C2N2O6S2 (C2/c) (at 3 GPa) was studied in r²SCAN+D3(BJ), where its longest distance from N to its first shell of neighbours equals 1.278 Å and its change in volume equals -12.08 %.
C3H6N8O (P21/c) (at 1 GPa) was studied in r²SCAN+D3(BJ), where its longest distance from N to its first shell of neighbours equals 1.385 Å and its change in volume equals -4.758 %.